Simulation summary

SevenNet-0+D3(BJ) (machine-learned potential) gives NpF3 (P63/m) a c44 of 33.17 GPa, a Voigt-Reuss-Hill Poisson ratio ν_VRH of 0.323, an isotropic aggregate V_P of 3.291 km s⁻¹, a transverse elastic wave velocity in the polycrystal of 1.684 km s⁻¹ and a Debye temperature Θ_D from the average sound velocity of 225.2 K.
SevenNet-0 (machine-learned potential) gives Ni2AgIn4 (R-3m, #166) a c44 of 23.19 GPa, a Voigt-Reuss-Hill Poisson ratio ν_VRH of 0.384, an isotropic aggregate V_P of 3.498 km s⁻¹, a transverse elastic wave velocity in the polycrystal of 1.516 km s⁻¹ and a Debye temperature Θ_D from the average sound velocity of 187.4 K.
MACE-MPA-0 (machine-learned potential) predicts that ScMn2Sn2 (I4/mmm, #139) (remark: not the ground state) has a c44 of 44.47 GPa and a Voigt-Reuss-Hill Poisson ratio ν_VRH of 0.373.
r2SCAN meta-GGA gives NaAg3HfS4 (P-43m, #215) a c44 of 8.99 GPa, a Voigt-Reuss-Hill Poisson ratio ν_VRH of 0.337, an isotropic aggregate V_P of 3.287 km s⁻¹, a transverse elastic wave velocity in the polycrystal of 1.628 km s⁻¹ and a Debye temperature Θ_D from the average sound velocity of 185.2 K.
PET-OMAD-S (machine-learned potential) gives CaInBr3 (R3m, #160) (using the CaInCl3 cell parameters) a c44 of 21.57 GPa, a Voigt-Reuss-Hill Poisson ratio ν_VRH of 0.401, an isotropic aggregate V_P of 3.273 km s⁻¹, a transverse elastic wave velocity in the polycrystal of 1.332 km s⁻¹ and a Debye temperature Θ_D from the average sound velocity of 143.3 K.
SevenNet-l3i5 (machine-learned potential) predicts that Y4CGa2 (I4/mmm, #139) (remark: doubtful: it relaxed to a cell whose proportions differ from the given one's by over 8%) has a c44 of 14.26 GPa, a Voigt-Reuss-Hill Poisson ratio ν_VRH of 0.320, an isotropic aggregate V_P of 4.604 km s⁻¹, a transverse elastic wave velocity in the polycrystal of 2.368 km s⁻¹ and a Debye temperature Θ_D from the average sound velocity of 272.3 K.
SevenNet-0 (machine-learned potential) predicts that Rh3Ag2In (P4/mmm, #123) has a c44 of 75.26 GPa and a Voigt-Reuss-Hill Poisson ratio ν_VRH of 0.383.
SevenNet-0 (machine-learned potential) gives Sc4RuNi2Zn (R-3m, #166) a c44 of 20.60 GPa, a Voigt-Reuss-Hill Poisson ratio ν_VRH of 0.404, an isotropic aggregate V_P of 4.421 km s⁻¹, a transverse elastic wave velocity in the polycrystal of 1.777 km s⁻¹ and a Debye temperature Θ_D from the average sound velocity of 233.6 K.
PET-OMat-S (machine-learned potential) gives TiCo4Ge6 (I-42m, #121) a c44 of 53.54 GPa, a Voigt-Reuss-Hill Poisson ratio ν_VRH of 0.301, an isotropic aggregate V_P of 5.489 km s⁻¹, a transverse elastic wave velocity in the polycrystal of 2.929 km s⁻¹ and a Debye temperature Θ_D from the average sound velocity of 397.1 K.
SevenNet-0 (machine-learned potential) predicts that BiSO (I4/mmm) has a c44 of 9.54 GPa and a Voigt-Reuss-Hill Poisson ratio ν_VRH of 0.390.
PET-MAD-S 1.6 (machine-learned potential) gives CaMoS4 (I4_1/a, #88) a c44 of 15.49 GPa, a Voigt-Reuss-Hill Poisson ratio ν_VRH of 0.330, an isotropic aggregate V_P of 4.553 km s⁻¹, a transverse elastic wave velocity in the polycrystal of 2.293 km s⁻¹ and a Debye temperature Θ_D from the average sound velocity of 265.9 K.
MACE-MPA-0 (machine-learned potential) gives Mn2NiZn3 (P4/mmm, #123) a c44 of 109.2 GPa, a Voigt-Reuss-Hill Poisson ratio ν_VRH of 0.295, an isotropic aggregate V_P of 4.904 km s⁻¹, a transverse elastic wave velocity in the polycrystal of 2.645 km s⁻¹ and a Debye temperature Θ_D from the average sound velocity of 373.1 K.
SG4 predicts that CdInAsTe (R3m, #160) has a c44 of 15.52 GPa, a Voigt-Reuss-Hill Poisson ratio ν_VRH of 0.329, an isotropic aggregate V_P of 3.534 km s⁻¹, a transverse elastic wave velocity in the polycrystal of 1.785 km s⁻¹ and a Debye temperature Θ_D from the average sound velocity of 189.6 K.
MACE-MPA-0 (machine-learned potential) predicts that Cu10AlPt (P-62m) has a c44 of 37.95 GPa, a Voigt-Reuss-Hill Poisson ratio ν_VRH of 0.351, an isotropic aggregate V_P of 4.563 km s⁻¹, a transverse elastic wave velocity in the polycrystal of 2.188 km s⁻¹ and a Debye temperature Θ_D from the average sound velocity of 315.6 K.
MACE-MPA-0 (machine-learned potential) gives In3ScO6 (R-3, #148) a c44 of 63.33 GPa, a Voigt-Reuss-Hill Poisson ratio ν_VRH of 0.326, an isotropic aggregate V_P of 6.130 km s⁻¹, a transverse elastic wave velocity in the polycrystal of 3.115 km s⁻¹ and a Debye temperature Θ_D from the average sound velocity of 438.5 K.
PET-MAD-S 1.6 (machine-learned potential) gives CaZrN2 (I-42d, #122) (remark: doubtful: the cell is unstable against strain in DFT) a c44 of 62.17 GPa, a Voigt-Reuss-Hill Poisson ratio ν_VRH of 0.349, an isotropic aggregate V_P of 5.075 km s⁻¹, a transverse elastic wave velocity in the polycrystal of 2.441 km s⁻¹ and a Debye temperature Θ_D from the average sound velocity of 319.7 K.